Sn3Te in P4/mmm, #123
functional: PBEsol
volume per atom: 29.1 Å³/atom

WSeS in Cm
functional: LDA
remark: doubtful: it includes the strain energy of another functional's geometry
heat of formation: -0.80 eV/atom

InB4N4P in R3m, As substituting for P, 25% As
functional: PBEsol
D(E) averaged from about 0.4 eV below to about 0.4 eV above E_F: 0.160 states/eV per atom

Ga3AlAsSb3 in P1, Ge substituting for Sb (site 2 of 3), 1 in 12
functional: LDA
theoretical occupied-unoccupied gap: 0.000 eV

TiNb5Co3Ni3 in Imm2, #44
functional: PET-OMat-S (machine-learned potential)
remark: doubtful: the cell and its end members may not have kept one structure
mixing energy relative to TiNb5Co6 and TiNb5Ni6 in the Immm structure: 7.549 meV per atom

ordered Cd0.25Hg0.125Zn0.625S in P1, #1, neutral vacancy on the Zn sublattice (site 1 of 5), 32-atom cell
functional: HSE06
theoretical largest eigenvalue gap in the neighborhood of the Fermi level: 2.318 eV
theoretical occupied-unoccupied gap: 0.000 eV

Ti2TaRu4Al in R3m, #160, Ta-site Nb, 1 in 4
functional: PBEsol
D(E) averaged from about 0.4 eV below to about 0.4 eV above E_F: 0.186 states/eV per atom

Mg2Zn2Al in P4/mbm, (100) surface, 16.5 Å film
functional: LDA
work function Φ: 3.93 eV

Ta2Nb2CrN5 in I4mm, #107, (1 1 0) face, 8.6 Å film
functional: HSE06
remark: not the ground state
theoretical band gap E_g: 0.00 eV

Sc6SiSe5 in C2/m, (010) surface, 17.2 Å film
functional: TM
work function Φ: 3.04 eV

TiRh2Al in I4/mmm, #139, (1 0 0) face, 4.1 Å film
functional: mBEEF
remark: doubtful: it includes the strain energy of another functional's geometry
surface energy σ: 2.24 J/m²

V5Al3 in C2/m, #12, vanadium-site Mo (next to 4 Al and 8 V), 1 in 20
functional: PBEsol
D(E) averaged from about 0.4 eV below to about 0.4 eV above E_F: 0.878 states/eV per atom

Rh4Ni in I4/m, #87, (1 0 1) face, 9.4 Å film
functional: rev-vdW-DF2
remark: doubtful: it includes the strain energy of another functional's geometry
surface energy σ: 2.85 J/m²

β-cristobalite silica in I-42d, #122, Si-site Be, 1 in 16
functional: r2SCAN+rVV10
energy of substitution: 6.67 eV

Zn2SnSe2S2 in P2, #3
functional: r2SCAN
m_e*: 0.19 mₑ

calcium diselenite in C2/c, #15, neutral interstitial Cu atom, 32-atom cell
functional: PBEsol
net μ_spin per cell: 1 Bohr magnetons

YSc2AlC in P4/mmm, #123, Y-site Zr, 1 in 8
functional: r2SCAN+SOC
remark: doubtful: the average over energy may be far from the value at the Fermi level itself, and can even change the other way
D(E) averaged from about 0.4 eV below to about 0.4 eV above E_F: 0.265 states/eV per atom

NaBa2Ni3O6 in Fmmm, neutral Ba vacancy (8-fold site), 24-atom cell
functional: HISS
remark: doubtful: the cells may be in different spin or electronic states, so their differences needn't come from the stated change
theoretical largest eigenvalue gap in the neighborhood of the Fermi level: 1.071 eV
theoretical occupied-unoccupied gap: 0.937 eV
maximum site-projected spin moment: 0.833 Bohr magnetons

Zn3SSe2 in Cm, #8, Se-site As (site 1 of 4), 1 in 12
functional: r2SCAN
energy of substitution: 2.26 eV

MgAg2GeSe4 in I-4, #82, (1 0 0) face, 8.9 Å film
functional: PBEsol
ionization potential: 5.78 eV

BiSb3S3Te3 in Pm, #6
functional: rVV10
min. optical phonon freq. at Γ (imag. as negative): -52.16 cm-1

A15 V3Sn in Pm-3n
functional: vdW-DF3-opt2
D(E) averaged from about 0.4 eV below to about 0.4 eV above E_F: 1.392 states/eV per atom

MoNi5 in P-62m, #189
functional: PBEsol
D(E) averaged from about 0.2 eV below to about 0.2 eV above E_F: 1.153 states/eV per atom
modulus of rigidity (Hill average): 87.30 GPa
Hill-averaged Young's modulus: 234.7 GPa
second-order elastic constant C11: 390.7 GPa
second-order elastic constant C12: 203.0 GPa
second-order elastic constant C13: 160.8 GPa

ordered Rb0.5K0.5PbI3 in R3, #146, neutral interstitial H atom, 30-atom cell, from the pure elements
functional: LDA
remark: doubtful: it includes the strain energy of another functional's geometry
defect formation energy: 1.89 eV

TaNb2Mo3 in Pmma, #51, neutral Ta on the Mo site (site 2 of 3), 24-atom cell
functional: HSEsol
D(E) averaged from about 0.4 eV below to about 0.4 eV above E_F: 0.684 states/eV per atom

MgAg3ZnGa in P21/m, #11, (1 0 0) face, 7.4 Å film
functional: HSE06
work function Φ: 4.24 eV

InAlPSb in P3m1, (11-20) surface, 6.4 Å film
functional: vdW-DF2
ionization potential: 5.17 eV

rock-salt niobium carbide in Fm-3m, #225, Nb-site Fe, 1 in 27
functional: EV93
D(E) averaged from about 0.4 eV below to about 0.4 eV above E_F: 0.414 states/eV per atom
net μ_spin per cell: 0.029 Bohr magnetons
maximum site-projected spin moment: 0.002 Bohr magnetons

CuHf2Bi3 in P-4m2, #115
functional: r2SCAN
lattice parameter a: 4.025 angstrom
unit-cell edge length c: 8.718 angstrom

NbCo2Sn in Pmma, neutral Co vacancy (site 1 of 2), 32-atom cell
functional: r2SCAN
remark: doubtful
D(E) averaged from about 0.4 eV below to about 0.4 eV above E_F: 0.450 states/eV per atom
spin polarisation of the electronic states near the Fermi level: 60.94 %
net μ_spin per cell: 20.91 Bohr magnetons
maximum site-projected spin moment: 1.460 Bohr magnetons

ordered Cd0.8Zn0.2Se0.4Te0.6 in C2, #5, Te-site Sb (site 3 of 3), 1 in 9
functional: r2SCAN+D3(BJ)
remark: doubtful: it includes the strain energy of another functional's geometry
energy of substitution: 1.77 eV

TiTaNb2C3 in R3m, #160, neutral vacancy on the Ti sublattice, 28-atom cell
functional: HSE06
D(E) averaged from about 0.4 eV below to about 0.4 eV above E_F: 0.269 states/eV per atom